First-principles data

| formula | system | functional | remark | piezo coefficient d33 [pm/V] | piezo coefficient d31 [pm/V] | piezo coefficient d15 [pm/V] | film piezoelectric modulus d33,f under substrate clamping, along c [pm/V] |
|---|---|---|---|---|---|---|---|
| Ca-Hf co-doped wurtzite AlN with 12.5% Ca and 12.5% Hf on the cation sites | σ = 0, monodomain, single SQS configuration, Al36Ca6Hf6N48 | HSE | the same calculation in r2SCAN+rVV10 missed its lab check | 12.9 | -4.9 | -2.9 | 8.10 |